According to r²SCAN, the (10-12) surface of VS [P63/mmc] has a surface energy of 1.2 J/m^2.